Simulation summary

r2SCAN gives an In atom (bonded to 6 O; 2.65 Å from the defect) at an O vacancy holding two H (charge +2; as one H on metal and a hydroxyl; the missing O was bonded to 3 In and 1 Zn; nearest metals In at 1.8 Å, Zn at 2.0 Å, In at 2.4 Å, In at 2.6 Å and Ga at 3.5 Å) in amorphous InGaZnO4 (remark: such values missed their lab check, which had only other elements; a learned potential made the glass; includes a lasting rearrangement of the glass) a QCC C_Q for In-115 of -399 MHz and an asymmetry ηQ of the quadrupole coupling tensor of 0.45.